Computed values

Q: What does VASP (PBE) give for the Si(111) surface with 2/3 ML of H and 1/3 ML of Cl at a strain of −1%?
A: The E_graft is -0.220 eV per site, the ionisation potential I_p is 5.11 eV and the E_ea is 4.63 eV.